DFT results

Q: What does BLYP give for a neutral titanium vacancy in tetragonal Cu4TiMg (#123) (simulation box of 24 atoms)?
A: The electronic density of states near the Fermi level (within about 0.4 eV) is 0.535 states/eV per atom, the near-E_F spin polarization is 8.00 % and the maximum local spin moment is 0.510 μ_B.

Q: What does r2SCAN meta-GGA give for a neutral tungsten-on-tantalum antisite defect in trigonal MoW4Ta (#164) (36 atoms per supercell, pure elements as reference)?
A: The defect formation energy is 0.41 eV.

Q: What does DFT (PBEsol) give for Ti3Mo2Pt (P4/mmm)?
A: The cell volume per atom is 15.3 Å^3/atom.

Task: estimate the SevenNet-l3i5 (machine-learned potential) result for orthorhombic Fe2ScGeC (#63).
Answer: formation enthalpy -0.42 eV/atom